First-principles data

transition-state theory on r²SCAN+rVV10 run on Ru(0001) (clean surface), reaction Ru(PhEt)(Et-chd) → Ru(PhEt)* + Et-chd* (Ru(PhEt)(Et-chd) = (1-ethyl-1,4-cyclohexadiene)(ethylbenzene)ruthenium) at a full inhibitor layer of butanethiol (bound by BuSH → C4H9S* + ½ H2; 5.7 per nm²), surface cell area 1.57 nm², p = 10 Pa (remark: not checked against measurements; a surface atom is drawn up, over an unknown barrier; from a constrained structure, not a true saddle; its electronic state is in doubt; with estimated vibrations) finished: log10(ν / s⁻¹) of the reaction out of the adsorbed state at 250 °C = 15.0, common logarithm of the forward reaction rate coefficient (per second, from the adsorbed state) at 250 °C = -60.4
transition-state theory on r²SCAN+rVV10 run on amorphous Si3N4 with 4.3 NH2 and 4.3 NH per nm², carrying the product of N-H* + Ru(C6H6)(chd) → N-Ru(C6H6)(chd·H)*, reaction Ru(C6H6)(chd·H)* + H2 → RuH(C6H6)(chd·H)* + H* (with that H on an atom that held the fragment), surface cell area 1.16 nm², p = 10 Pa (remark: not checked against measurements; a lower path may exist; its edge-sharing tetrahedra may be unusually reactive; one patch of a glass that a learned potential made; the precursor's own reaction is doubtful; the slab has a lower form; with estimated vibrations) finished: log10(ν / s⁻¹) of the reaction out of the adsorbed state at 250 °C = 11.3, common logarithm of the forward reaction rate coefficient (per second, from the adsorbed state) at 250 °C = 8.0
transition-state theory on r²SCAN+rVV10 run on a-SiO2 with an OH site density of 4.1 sites/nm², reaction Ru(chd)(CO)3 → Ru(chd)(CO)2* + CO (Ru(chd)(CO)3 = tricarbonyl(1,3-cyclohexadiene)ruthenium) at a full inhibitor layer of trimethoxy(propyl)silane (bound by Si(nPr)(OMe)3 + H* → SiC5H13O2* + CH4O; 2.8 per nm²), surface cell area 1.45 nm², p = 10 Pa (remark: not checked against measurements; from a constrained structure, not a true saddle; one patch of a glass that a learned potential made; the slab has a lower form; with estimated vibrations) finished: log10(ν / s⁻¹) of the reaction out of the adsorbed state at 250 °C = 13.9, common logarithm of the forward reaction rate coefficient (per second, from the adsorbed state) at 250 °C = -25.5
transition-state theory on r²SCAN+rVV10 run on a-Al2O3 with an OH site density of 7.2 sites/nm², reaction O-H* + AlMe2(OiPr) → O-AlMe2* + iPrOH (AlMe2(OiPr) = isopropoxodimethylaluminium) at a full inhibitor layer of aniline (bound by aniline + OH* → C6H6N* + H2O; 4.5 per nm²), surface cell area 1.11 nm², p = 10 Pa (remark: not checked against measurements; a higher saddle may lie on the way; one patch of a glass that a learned potential made; the slab has a lower form; with estimated vibrations) finished: log10(ν / s⁻¹) of the reaction out of the adsorbed state at 250 °C = 10.9, common logarithm of the forward reaction rate coefficient (per second, from the adsorbed state) at 250 °C = -16.3
transition-state theory on r²SCAN+rVV10 run on bare Mo(110), reaction MoO2Cl2 → MoO2Cl* + Cl* at a full inhibitor layer of acetylacetone (enol) (bound by Hacac → C5H7O2* + ½ H2; 3.3 per nm²), 1.54 nm² cell, gas at 10 Pa (remark: not checked against measurements; an unconfirmed saddle; the adsorbed precursor is ionized, so this holds only at about one per cell; with estimated vibrations) finished: log10(ν / s⁻¹) of the reaction out of the adsorbed state at 400 °C = 11.5, common logarithm of the forward reaction rate coefficient (per second, from the adsorbed state) at 400 °C = 2.1
transition-state theory on r²SCAN+rVV10 run on Si(100)-(2×1):H with one H per dimer atom, reaction GeCl4 → GeCl3* + Cl*, surface cell area 1.18 nm², p = 10 Pa (remark: this method missed its lab check on sticking probabilities; with estimated vibrations) finished: log10(ν / s⁻¹) of the reaction out of the adsorbed state at 250 °C = 12.5, common logarithm of the forward reaction rate coefficient (per second, from the adsorbed state) at 250 °C = -10.1
transition-state theory on r²SCAN+rVV10 run on W(110) (clean surface), reaction HfCp2Me2 → Hf(C5H5)2Me* + Me* (HfCp2Me2 = bis(cyclopentadienyl)dimethylhafnium) at a full inhibitor layer of ethanol (bound by EtOH → C2H5O* + ½ H2; 6.7 per nm²), surface cell area 1.48 nm², p = 10 Pa (remark: not checked against measurements; its electronic state is in doubt; the inhibitors move aside, over an unknown barrier; with estimated vibrations) finished: log10(ν / s⁻¹) of the reaction out of the adsorbed state at 250 °C = 10.0, common logarithm of the forward reaction rate coefficient (per second, from the adsorbed state) at 250 °C = -22.0
transition-state theory on r²SCAN+rVV10 run on bare (100) face of TiN, reaction [C2H5O]* + Ru(EtCp)2 → EtCp* + [C2H5O]Ru(EtCp) (Ru(EtCp)2 = bis(ethylcyclopentadienyl)ruthenium) at a full inhibitor layer of ethanol (bound by EtOH → C2H5O* + ½ H2; 6.7 per nm²), surface cell area 1.78 nm², p = 10 Pa (remark: not checked against measurements; from a constrained structure, not a true saddle; with estimated vibrations) finished: log10(ν / s⁻¹) of the reaction out of the adsorbed state at 250 °C = 13.1, common logarithm of the forward reaction rate coefficient (per second, from the adsorbed state) at 250 °C = -69.0